Relaxed structures from a DFT study of these cases:
- S on Si's site with added H near the interface of SiO2 on Si(001) (model 3)
- S on Si's site near the interface of SiO2 on Si(001) (model 3)

They can include metastable forms and reference structures, such as a clean host or a free molecule. Learned potentials proposed many of the starting structures, and made any amorphous part.

A periodic cell (H6O69SSi132, charge +2), relaxed in r2SCAN:
208
Lattice="10.8886 0 0 0 10.8886 0 0.5359 0.1607 30.0152" pbc="T T T"
O 8.331 2.703 0.246
O 2.823 8.188 0.156
Si 4.408 4.102 0.622
Si 1.667 7.097 0.595
Si 3.942 9.312 0.618
Si 1.294 1.278 0.705
Si 9.148 9.092 0.735
Si 7.259 1.56 0.763
Si 9.446 3.772 0.825
Si 7.461 7.37 0.759
Si 2.828 5.406 1.839
Si 5.588 8.204 1.934
Si 2.841 0.032 1.963
Si 5.686 2.768 2.05
Si 8.332 5.514 1.964
Si 0.1 8.203 1.961
Si 8.31 10.839 2.087
Si 0.057 2.614 2.169
Si 4.238 1.384 3.32
Si 1.498 4.085 3.312
Si 4.228 6.759 3.251
Si 1.465 9.565 3.338
Si 6.991 4.161 3.396
Si 9.724 6.787 3.369
Si 6.85 9.562 3.398
Si 9.641 1.262 3.508
Si 2.861 8.149 4.626
Si 2.864 2.736 4.681
Si 0.173 5.43 4.728
Si 5.562 5.468 4.716
Si 8.288 8.165 4.679
Si 5.541 0.037 4.755
Si 8.304 2.731 4.751
Si 0.152 10.843 4.809
Si 1.513 1.374 6.08
Si 6.925 1.384 6.102
Si 4.21 4.094 6.067
Si 9.694 4.071 6.089
Si 1.528 6.813 6.058
Si 6.938 6.824 6.071
Si 4.183 9.514 6.052
Si 9.637 9.491 6.101
Si 5.568 2.745 7.437
Si 8.308 5.44 7.411
Si 2.862 5.455 7.444
Si 0.138 8.142 7.426
Si 5.564 8.183 7.428
Si 2.844 10.879 7.427
Si 8.293 10.89 7.447
Si 0.151 2.711 7.458
Si 4.206 1.373 8.764
Si 9.663 1.354 8.817
Si 1.505 4.081 8.813
Si 6.949 4.094 8.787
Si 4.22 6.822 8.811
Si 9.672 6.78 8.781
Si 1.476 9.523 8.789
Si 6.919 9.539 8.809
Si 5.605 5.453 10.149
Si 8.302 8.139 10.119
Si 5.534 10.926 10.139
Si 2.878 2.71 10.159
Si 8.291 2.733 10.163
Si 11.017 5.432 10.162
Si 2.839 8.182 10.163
Si 11.02 10.871 10.17
Si 1.522 1.347 11.508
Si 6.915 1.373 11.517
Si 4.248 4.11 11.521
Si 9.673 4.058 11.547
Si 1.506 6.771 11.513
Si 6.941 6.808 11.533
Si 9.634 9.484 11.488
Si 4.19 9.584 11.51
Si 10.961 8.077 12.827
Si 5.588 8.241 12.81
Si 8.219 10.819 12.806
Si 5.502 2.68 12.906
Si 11.079 2.708 12.856
Si 2.904 5.444 12.89
Si 8.365 5.492 12.91
Si 2.854 10.919 12.932
Si 9.605 1.312 14.029
Si 1.433 9.434 14.135
Si 1.561 4.059 14.231
Si 4.279 6.901 14.168
S 6.98 4.165 14.346
Si 6.889 9.526 14.267
Si 4.193 1.401 14.426
Si 9.671 6.803 14.38
Si 10.886 10.764 15.396
Si 8.405 2.638 15.532
Si 2.824 8.169 15.533
Si 11.12 5.396 15.608
Si 5.721 5.842 15.709
Si 8.262 8.212 15.664
Si 5.566 10.878 15.697
Si 3.016 2.976 15.773
O 1.068 0.909 16.083
Si 10.091 3.675 16.789
Si 7.212 1.144 16.95
Si 4.216 4.589 16.894
Si 1.804 6.57 16.915
Si 3.984 9.625 16.92
Si 9.416 9.776 16.925
Si 0.793 1.999 17.255
O 2.293 2.642 17.262
Si 6.945 7.143 17.293
O 3.053 5.628 17.419
O 8.362 10.955 17.402
H 3.064 10.566 17.617
H 9.649 4.035 18.144
O 6.758 2.01 18.238
O 5.032 3.997 18.153
O 1.079 7.225 18.207
O 9.992 9.006 18.245
Si 5.36 8.542 18.42
O 11.155 1.195 18.541
Si 6.32 3.41 18.931
O 7.561 4.463 18.91
O 9.568 6.447 18.948
Si 10.625 7.69 18.98
Si 8.004 6.018 19.181
O 5.989 9.826 19.236
O 4.782 7.498 19.538
Si 10.919 1.227 20.153
O 5.851 3.129 20.421
O 9.333 1.171 20.516
O 11.054 8.128 20.464
O 0.692 2.603 20.637
Si 5.663 10.399 20.741
O 0.715 10.766 20.744
O 4.685 0.791 20.757
O 7.734 6.313 20.751
O 3.267 2.952 21.021
Si 4.564 7.652 21.158
Si 4.723 2.332 21.269
O 1.598 4.958 21.396
Si 10.956 9.437 21.425
O 7.057 10.869 21.367
O 3.039 7.25 21.479
O 4.924 9.191 21.532
Si 1.788 3.341 21.569
Si 8.609 0.245 21.654
O 9.375 9.709 21.664
O 5.527 6.667 21.982
Si 7.017 6.094 22.211
Si 2.335 6.06 22.33
O 6.989 4.533 22.649
O 5.225 2.497 22.794
O 0.82 9.162 22.81
O 8.75 0.97 23.075
O 1.505 2.804 23.059
O 3.483 5.234 23.113
O 1.351 6.685 23.436
O 7.717 6.956 23.379
Si 6.213 3.484 23.631
H 1.938 3.206 23.821
Si 0.678 8.049 23.979
O 10.025 7.737 24.248
Si 8.097 1.194 24.533
O 7.218 2.554 24.481
O 5.341 4.355 24.676
Si 3.918 5.109 24.66
Si 8.597 7.206 24.72
O 7.19 10.783 24.921
O 2.743 4.19 25.305
O 4.039 6.565 25.332
O 1.362 8.586 25.318
O 8.738 5.797 25.521
O 9.324 1.408 25.558
O 7.97 8.351 25.685
O 5.448 8.81 25.719
H 2.832 10.58 25.846
Si 6.891 9.537 25.927
O 0.763 2.674 26.16
Si 4.549 7.649 26.428
Si 2.158 9.426 26.449
Si 2.04 3.551 26.614
Si 10.166 2.223 26.663
O 9.367 3.598 27.003
Si 8.979 5.176 26.999
O 3.264 8.395 27.075
O 3.127 2.602 27.337
O 5.299 4.139 27.423
O 6.939 10.164 27.427
O 5.408 6.82 27.535
O 1.641 4.769 27.59
O 1.117 9.959 27.573
O 5.387 1.433 27.735
O 10.19 6.022 27.699
O 7.613 5.352 27.838
O 10.372 1.192 27.905
Si 4.578 2.803 28.01
Si 6.029 5.433 28.098
Si 6.162 0.218 28.486
Si 0.589 5.521 28.551
Si 11.035 10.759 28.584
O 9.922 9.73 29.18
O 1.387 6.723 29.286
H 7.708 7.288 29.344
O 5.104 10.184 29.301
O 7.22 0.913 29.487
O 4.425 3.091 29.604
O 10.928 4.448 29.622
H 2.346 2.371 29.717
O 5.77 5.348 29.709
O 0.953 0.313 29.916

A periodic cell (H6O69SSi132, charge +1, net moment 1 μB), relaxed in r2SCAN:
208
Lattice="10.8886 0 0 0 10.8886 0 0.5359 0.1607 30.0152" pbc="T T T"
O 2.811 8.174 0.148
O 8.324 2.683 0.239
Si 4.395 4.102 0.628
Si 1.655 7.084 0.599
Si 3.929 9.3 0.614
Si 1.28 1.267 0.717
Si 9.132 9.081 0.733
Si 7.246 1.547 0.761
Si 9.44 3.753 0.818
Si 7.448 7.354 0.762
Si 2.813 5.395 1.846
Si 5.571 8.19 1.932
Si 5.672 2.751 2.044
Si 8.325 5.492 1.958
Si 0.084 8.185 1.96
Si 2.824 10.898 1.966
Si 8.29 10.823 2.087
Si 0.042 2.601 2.176
Si 4.226 1.361 3.319
Si 1.485 4.068 3.318
Si 4.216 6.743 3.255
Si 1.452 9.538 3.34
Si 6.989 4.126 3.391
Si 9.713 6.763 3.369
Si 6.835 9.541 3.401
Si 9.627 1.238 3.508
Si 2.842 8.123 4.637
Si 2.851 2.712 4.681
Si 0.157 5.405 4.737
Si 5.558 5.436 4.697
Si 8.269 8.134 4.677
Si 8.29 2.695 4.764
Si 0.135 10.813 4.806
Si 5.524 10.901 4.761
Si 1.497 1.343 6.072
Si 6.911 1.345 6.121
Si 9.68 4.039 6.098
Si 4.21 4.07 6.054
Si 1.509 6.785 6.075
Si 6.923 6.778 6.064
Si 4.167 9.485 6.06
Si 9.621 9.456 6.097
Si 5.556 2.73 7.438
Si 2.868 5.423 7.438
Si 8.291 5.407 7.42
Si 5.545 8.123 7.418
Si 10.992 8.111 7.441
Si 2.822 10.855 7.428
Si 0.141 2.673 7.46
Si 8.272 10.824 7.461
Si 4.197 1.349 8.752
Si 9.646 1.306 8.808
Si 1.526 4.036 8.791
Si 6.935 4.068 8.806
Si 9.651 6.732 8.806
Si 4.208 6.785 8.835
Si 6.909 9.425 8.811
Si 1.453 9.494 8.787
Si 11.036 5.377 10.133
Si 5.524 10.847 10.065
Si 2.882 2.686 10.175
Si 8.281 2.689 10.156
Si 5.591 5.42 10.196
Si 8.26 8.03 10.199
Si 2.803 8.154 10.169
Si 10.997 10.832 10.179
Si 6.88 1.268 11.427
Si 1.494 1.337 11.502
Si 9.699 4.018 11.466
Si 1.474 6.735 11.518
Si 9.603 9.43 11.487
Si 4.127 9.615 11.472
Si 4.24 4.083 11.559
Si 6.853 6.758 11.681
Si 5.527 2.569 12.844
Si 11.051 2.71 12.843
Si 10.871 7.992 12.84
Si 5.489 8.308 12.805
Si 8.204 10.787 12.786
Si 2.911 5.475 12.916
Si 2.804 10.91 12.94
S 7.397 3.552 13.777
Si 7.492 5.772 13.816
Si 9.673 1.2 14.004
Si 1.364 9.394 14.106
Si 1.543 4.073 14.205
Si 4.184 7.033 14.22
Si 6.868 9.532 14.271
Si 4.187 1.383 14.405
Si 9.575 6.763 14.452
Si 10.934 10.744 15.405
Si 8.477 2.498 15.468
Si 11.108 5.392 15.616
Si 5.852 6.091 15.564
Si 2.739 8.254 15.555
Si 3.061 3.033 15.709
Si 8.277 8.295 15.722
Si 5.569 10.893 15.716
O 1.115 0.917 16.062
Si 10.092 3.641 16.745
Si 4.361 4.693 16.686
Si 1.832 6.574 16.895
Si 3.954 9.676 16.931
Si 7.251 1.145 16.961
Si 9.46 9.825 16.953
Si 0.853 2.03 17.216
O 2.344 2.697 17.2
O 3.159 5.679 17.27
Si 6.907 7.287 17.342
O 8.406 0.095 17.483
H 3.077 10.659 17.628
O 5.137 4.087 17.971
H 9.572 3.975 18.079
O 6.811 2.067 18.221
O 1.13 7.144 18.249
O 10.092 9.018 18.228
Si 5.351 8.631 18.442
O 0.352 1.248 18.536
Si 6.345 3.488 18.849
O 7.589 4.532 18.916
O 9.576 6.481 18.943
Si 10.675 7.685 18.971
Si 7.997 6.098 19.158
O 5.951 9.934 19.255
O 4.766 7.597 19.577
Si 10.931 1.275 20.131
O 5.783 3.232 20.319
O 9.339 1.212 20.482
O 11.086 8.148 20.459
O 0.658 2.66 20.653
O 7.729 6.396 20.738
O 0.707 10.809 20.739
O 4.654 0.876 20.755
Si 5.639 10.491 20.754
O 3.232 3.036 20.992
Si 4.697 2.431 21.208
Si 4.568 7.742 21.189
O 1.576 5.032 21.407
Si 10.94 9.469 21.391
O 7.039 10.97 21.372
O 3.047 7.324 21.525
Si 8.608 0.285 21.613
Si 1.761 3.41 21.561
O 4.921 9.284 21.572
O 9.348 9.732 21.587
O 5.537 6.759 22.017
Si 7.029 6.168 22.194
Si 2.332 6.12 22.341
O 6.997 4.602 22.627
O 5.217 2.595 22.729
O 0.767 9.21 22.802
O 8.786 0.962 23.059
O 1.5 2.869 23.055
O 3.473 5.272 23.115
O 7.758 7.002 23.371
O 1.351 6.739 23.454
Si 6.219 3.539 23.587
H 1.956 3.264 23.807
Si 0.679 8.11 23.982
O 10.045 7.779 24.32
O 7.217 2.571 24.407
Si 8.093 1.21 24.494
O 5.353 4.387 24.66
Si 3.92 5.126 24.655
Si 8.604 7.237 24.732
O 7.176 10.807 24.899
O 2.754 4.191 25.299
O 4.027 6.574 25.347
O 1.406 8.679 25.285
O 9.3 1.431 25.543
O 8.726 5.822 25.527
O 7.954 8.376 25.688
O 5.434 8.824 25.709
Si 6.874 9.563 25.91
H 2.868 10.643 25.926
O 0.75 2.679 26.144
Si 4.542 7.664 26.431
Si 2.173 9.47 26.466
Si 10.152 2.231 26.649
Si 2.027 3.559 26.599
O 9.36 3.61 26.993
Si 8.963 5.186 26.999
O 3.261 8.413 27.083
O 3.102 2.61 27.339
O 5.269 4.152 27.419
O 6.916 10.188 27.41
O 5.403 6.835 27.537
O 1.616 4.782 27.561
O 1.104 9.964 27.58
O 5.362 1.443 27.738
O 10.167 6.028 27.717
O 7.592 5.345 27.832
O 10.354 1.191 27.886
Si 4.554 2.814 28.011
Si 6.01 5.439 28.099
Si 6.139 0.224 28.483
Si 0.573 5.513 28.551
Si 11.012 10.763 28.583
O 9.901 9.73 29.176
O 1.377 6.706 29.288
H 7.694 7.277 29.346
O 5.087 10.179 29.294
O 7.204 0.909 29.479
O 4.404 3.1 29.602
O 10.924 4.42 29.608
H 2.344 2.355 29.73
O 5.753 5.348 29.708
O 0.921 0.323 29.916

A periodic cell (H6O69SSi132, charge +1, net moment 1 μB), relaxed in r2SCAN:
208
Lattice="10.8886 0 0 0 10.8886 0 0.5359 0.1607 30.0152" pbc="T T T"
O 2.824 8.165 0.161
O 8.329 2.679 0.252
Si 4.413 4.087 0.641
Si 1.669 7.074 0.61
Si 3.941 9.291 0.628
Si 1.296 1.258 0.722
Si 7.257 1.538 0.777
Si 9.446 3.748 0.832
Si 7.462 7.352 0.773
Si 9.149 9.078 0.75
Si 2.829 5.385 1.857
Si 5.586 8.183 1.945
Si 8.333 5.491 1.972
Si 0.101 8.18 1.972
Si 2.839 10.893 1.977
Si 5.686 2.741 2.063
Si 8.307 10.82 2.106
Si 0.052 2.591 2.182
Si 4.236 1.355 3.335
Si 1.498 4.058 3.326
Si 4.231 6.736 3.269
Si 6.996 4.128 3.407
Si 9.725 6.761 3.38
Si 1.466 9.537 3.354
Si 6.848 9.536 3.414
Si 9.639 1.242 3.529
Si 2.86 8.122 4.647
Si 2.862 2.707 4.697
Si 0.172 5.404 4.743
Si 5.561 5.429 4.723
Si 8.286 8.135 4.692
Si 8.306 2.71 4.779
Si 0.154 10.817 4.822
Si 5.538 10.896 4.772
Si 1.513 1.343 6.099
Si 6.917 1.36 6.118
Si 9.705 4.049 6.122
Si 4.205 4.065 6.086
Si 1.523 6.784 6.077
Si 6.944 6.772 6.073
Si 4.185 9.481 6.076
Si 9.633 9.468 6.111
Si 8.313 5.415 7.444
Si 5.567 8.114 7.423
Si 11.019 8.12 7.438
Si 0.162 2.68 7.49
Si 5.564 2.721 7.46
Si 2.85 5.418 7.467
Si 2.849 10.856 7.451
Si 8.285 10.863 7.456
Si 4.209 1.349 8.796
Si 9.646 1.335 8.834
Si 6.955 4.059 8.814
Si 4.225 6.767 8.829
Si 9.673 6.772 8.815
Si 1.468 9.498 8.798
Si 6.917 9.469 8.78
Si 1.515 4.043 8.862
Si 5.546 10.832 10.095
Si 2.92 2.702 10.232
Si 8.267 2.684 10.209
Si 5.608 5.401 10.188
Si 10.995 5.397 10.189
Si 2.835 8.142 10.153
Si 8.3 8.14 10.157
Si 11.007 10.852 10.17
Si 6.907 1.221 11.483
Si 1.478 1.343 11.507
Si 1.538 6.713 11.508
Si 6.919 6.806 11.542
Si 9.652 9.486 11.536
Si 4.154 9.567 11.49
Si 4.369 4.015 11.633
Si 9.612 4.065 11.595
Si 11.007 8.056 12.797
Si 5.567 8.257 12.79
Si 11.075 2.748 12.857
Si 2.982 5.425 12.887
Si 2.783 10.886 12.906
Si 8.3 10.871 12.904
Si 5.619 2.454 12.989
Si 8.348 5.575 12.97
Si 1.374 9.452 14.094
Si 1.605 4.081 14.202
Si 4.254 6.951 14.174
Si 9.562 1.655 14.267
Si 9.722 6.857 14.341
Si 6.863 9.529 14.253
Si 4.103 1.292 14.367
Si 7.318 2.565 14.681
S 7.427 4.779 14.951
Si 10.851 10.805 15.364
Si 2.71 8.141 15.498
Si 11.027 5.295 15.563
Si 8.234 8.215 15.636
Si 3.062 2.961 15.728
Si 5.4 10.748 15.684
Si 5.676 5.969 15.766
O 1.158 0.712 16.166
Si 10.084 3.262 16.248
Si 7.022 1.186 16.715
Si 9.32 9.854 16.836
Si 4.186 4.635 16.889
Si 1.692 6.516 16.857
Si 3.858 9.528 16.965
O 8.284 0.223 17.16
Si 0.849 1.93 17.206
O 2.332 2.604 17.212
H 8.925 3.322 17.168
Si 6.902 7.248 17.326
O 2.951 5.606 17.396
H 2.98 10.498 17.669
O 6.706 2.133 17.988
O 0.992 7.309 18.092
O 4.991 4.117 18.198
O 9.873 9.104 18.2
Si 5.342 8.588 18.45
O 11.158 1.27 18.55
Si 6.323 3.458 18.833
O 7.593 4.481 18.839
O 9.538 6.493 18.877
Si 10.551 7.774 18.884
Si 7.982 6.047 19.125
O 5.922 9.91 19.245
O 4.825 7.534 19.599
Si 10.925 1.292 20.152
O 5.928 3.058 20.327
O 11.017 8.193 20.368
O 9.339 1.253 20.528
O 0.724 2.648 20.653
O 7.733 6.31 20.714
O 0.694 10.816 20.738
O 4.622 0.821 20.797
Si 5.637 10.458 20.755
O 3.321 3.067 20.944
Si 4.748 2.384 21.21
Si 4.61 7.695 21.208
O 7.035 10.977 21.345
O 1.614 5.009 21.417
Si 10.914 9.471 21.36
Si 1.844 3.392 21.545
O 3.081 7.297 21.535
Si 8.596 0.3 21.627
O 4.965 9.235 21.586
O 9.331 9.746 21.592
O 5.575 6.716 22.044
Si 7.068 6.12 22.194
Si 2.356 6.102 22.354
O 7.027 4.561 22.646
O 5.234 2.573 22.74
O 0.759 9.163 22.75
O 1.627 2.811 23.031
O 8.761 0.956 23.082
O 3.494 5.258 23.136
O 7.833 6.965 23.34
O 1.363 6.724 23.455
Si 6.231 3.514 23.608
H 2.057 3.218 23.792
Si 0.701 8.105 23.968
O 10.078 7.785 24.366
Si 8.089 1.193 24.526
O 7.212 2.552 24.454
O 5.368 4.374 24.673
Si 3.935 5.109 24.676
Si 8.631 7.219 24.729
O 7.175 10.787 24.924
O 1.463 8.72 25.231
O 2.77 4.169 25.314
O 4.035 6.555 25.369
O 8.749 5.805 25.526
O 9.308 1.411 25.562
O 7.943 8.346 25.673
O 5.429 8.812 25.739
Si 6.876 9.539 25.928
H 2.908 10.651 25.982
O 0.761 2.662 26.158
Si 4.539 7.648 26.455
Si 2.187 9.47 26.465
Si 2.039 3.54 26.614
Si 10.162 2.219 26.664
O 9.369 3.599 27.001
Si 8.977 5.176 27.003
O 3.247 8.39 27.093
O 3.117 2.593 27.355
O 5.283 4.137 27.432
O 6.934 10.162 27.429
O 1.628 4.764 27.576
O 5.4 6.822 27.563
O 1.084 9.943 27.556
O 5.383 1.427 27.748
O 10.183 6.017 27.72
O 7.603 5.344 27.829
O 10.363 1.186 27.905
Si 4.571 2.797 28.024
Si 6.022 5.426 28.112
Si 6.155 0.207 28.496
Si 0.585 5.502 28.561
Si 11.026 10.751 28.585
O 9.916 9.727 29.193
O 1.389 6.694 29.3
O 5.098 10.167 29.305
H 7.71 7.276 29.355
O 7.218 0.893 29.497
O 4.425 3.082 29.615
O 10.927 4.415 29.619
O 5.778 5.329 29.721
H 2.359 2.363 29.75
O 0.967 0.305 29.9

A periodic cell (H6O69SSi132), relaxed in r2SCAN:
208
Lattice="10.8886 0 0 0 10.8886 0 0.5359 0.1607 30.0152" pbc="T T T"
O 2.821 8.172 0.147
O 8.331 2.686 0.238
Si 4.4 4.106 0.632
Si 1.664 7.085 0.603
Si 3.937 9.297 0.621
Si 1.29 1.261 0.715
Si 9.139 9.083 0.73
Si 7.251 1.552 0.763
Si 9.448 3.754 0.821
Si 7.458 7.353 0.757
Si 2.821 5.396 1.85
Si 5.583 8.185 1.932
Si 5.679 2.755 2.044
Si 8.333 5.494 1.957
Si 0.092 8.189 1.957
Si 2.834 10.897 1.968
Si 8.298 10.823 2.084
Si 0.054 2.597 2.172
Si 4.238 1.361 3.318
Si 1.499 4.061 3.319
Si 4.231 6.738 3.258
Si 1.462 9.537 3.342
Si 6.997 4.13 3.391
Si 9.724 6.763 3.365
Si 6.848 9.537 3.399
Si 9.64 1.234 3.505
Si 2.857 8.121 4.632
Si 2.865 2.707 4.684
Si 0.169 5.403 4.73
Si 5.567 5.431 4.709
Si 8.286 8.133 4.679
Si 8.304 2.698 4.753
Si 0.149 10.813 4.809
Si 5.538 10.898 4.754
Si 1.515 1.338 6.079
Si 6.928 1.347 6.104
Si 9.697 4.034 6.09
Si 4.218 4.061 6.069
Si 1.526 6.779 6.064
Si 6.941 6.776 6.065
Si 4.183 9.483 6.053
Si 9.639 9.453 6.102
Si 5.573 2.707 7.44
Si 2.866 5.417 7.444
Si 8.312 5.398 7.415
Si 0.134 8.105 7.436
Si 5.561 8.127 7.411
Si 2.844 10.846 7.431
Si 8.29 10.841 7.448
Si 0.159 2.674 7.458
Si 4.216 1.329 8.768
Si 9.669 1.309 8.807
Si 1.524 4.035 8.813
Si 6.954 4.053 8.794
Si 9.68 6.726 8.792
Si 4.217 6.785 8.818
Si 1.48 9.484 8.794
Si 6.919 9.458 8.788
Si 8.288 8.064 10.127
Si 5.539 10.835 10.103
Si 2.905 2.682 10.171
Si 8.305 2.681 10.154
Si 5.599 5.413 10.152
Si 11.044 5.382 10.166
Si 2.837 8.147 10.18
Si 11.022 10.829 10.17
Si 6.916 1.269 11.44
Si 1.537 1.312 11.497
Si 9.686 4.021 11.532
Si 4.276 4.064 11.545
Si 1.522 6.724 11.54
Si 9.638 9.413 11.466
Si 4.189 9.548 11.527
Si 6.922 6.75 11.561
Si 5.589 2.587 12.834
Si 11.102 2.678 12.838
Si 10.936 8.019 12.839
Si 5.555 8.181 12.837
Si 8.225 10.751 12.764
Si 2.962 5.446 12.929
Si 8.324 5.381 12.901
Si 2.847 10.895 12.949
Si 9.659 1.211 13.96
S 7.047 3.857 14.112
Si 1.396 9.404 14.141
Si 1.572 4.059 14.219
Si 4.285 6.908 14.296
Si 6.877 9.501 14.25
Si 4.198 1.421 14.392
Si 9.589 6.756 14.374
Si 8.438 2.534 15.355
Si 10.884 10.736 15.388
Si 2.788 8.185 15.535
Si 11.093 5.399 15.574
Si 8.228 8.209 15.683
Si 5.554 10.882 15.659
Si 3.079 3.061 15.772
Si 5.785 5.953 15.78
O 1.055 0.903 16.065
Si 10.043 3.645 16.677
Si 7.218 1.181 16.857
Si 4.231 4.764 16.911
Si 1.751 6.588 16.911
Si 3.964 9.653 16.9
Si 9.374 9.803 16.903
Si 0.796 2.036 17.194
O 2.304 2.655 17.217
O 8.331 0.098 17.402
Si 6.862 7.295 17.367
O 2.913 5.595 17.485
H 3.059 10.644 17.548
H 9.487 3.993 17.996
O 6.746 2.134 18.087
O 4.951 4.092 18.218
O 1.018 7.282 18.185
O 9.933 9.061 18.257
O 11.16 1.272 18.521
Si 5.362 8.681 18.459
Si 6.285 3.476 18.872
O 7.512 4.543 18.936
O 9.532 6.479 18.949
Si 10.57 7.733 18.956
Si 7.945 6.108 19.156
O 5.887 9.998 19.308
O 4.76 7.638 19.592
Si 10.901 1.298 20.116
O 5.879 3.066 20.369
O 9.315 1.261 20.509
O 11.003 8.174 20.452
O 0.682 2.662 20.635
O 0.668 10.826 20.724
O 7.72 6.399 20.754
Si 5.605 10.496 20.823
O 4.568 0.838 20.905
O 3.271 3.088 20.976
Si 4.568 7.737 21.199
Si 4.699 2.413 21.252
O 7.007 0.129 21.414
O 1.569 5.039 21.4
Si 10.896 9.495 21.381
Si 1.784 3.419 21.534
O 3.038 7.337 21.533
Si 8.578 0.335 21.633
O 4.955 9.253 21.645
O 9.314 9.78 21.624
O 5.511 6.715 22.018
Si 7.017 6.162 22.197
Si 2.314 6.132 22.333
O 7.007 4.598 22.647
O 5.176 2.632 22.785
O 0.748 9.227 22.783
O 1.536 2.864 23.029
O 8.763 1.02 23.079
O 3.446 5.287 23.127
O 1.318 6.75 23.437
O 7.726 7.008 23.383
Si 6.206 3.564 23.616
H 2.001 3.256 23.775
Si 0.66 8.127 23.959
O 10.024 7.811 24.31
Si 8.069 1.235 24.515
O 7.184 2.592 24.46
O 5.355 4.448 24.676
Si 3.905 5.15 24.659
Si 8.591 7.252 24.727
O 7.163 10.818 24.906
O 2.759 4.19 25.304
O 1.396 8.689 25.266
O 3.986 6.598 25.355
O 8.74 5.841 25.527
O 9.277 1.442 25.569
O 7.941 8.384 25.694
O 5.421 8.836 25.717
Si 6.863 9.573 25.913
H 2.853 10.656 25.904
O 0.742 2.684 26.147
Si 4.521 7.68 26.435
Si 2.156 9.485 26.446
Si 2.019 3.565 26.598
Si 10.143 2.245 26.661
O 9.36 3.63 27
Si 8.96 5.206 27.001
O 3.243 8.44 27.082
O 3.09 2.618 27.349
O 5.261 4.155 27.42
O 6.911 10.197 27.413
O 1.602 4.795 27.549
O 5.378 6.841 27.538
O 1.084 9.986 27.553
O 5.35 1.446 27.741
O 10.157 6.044 27.734
O 7.577 5.363 27.814
O 10.35 1.213 27.903
Si 4.545 2.819 28.016
Si 5.997 5.447 28.095
Si 6.136 0.232 28.487
Si 0.571 5.521 28.555
Si 11.009 10.774 28.581
O 9.902 9.736 29.17
O 1.384 6.708 29.289
H 7.706 7.276 29.34
O 5.092 10.182 29.3
O 7.204 0.923 29.474
O 4.403 3.106 29.605
O 10.93 4.42 29.607
H 2.352 2.346 29.724
O 5.753 5.353 29.704
O 0.935 0.316 29.908
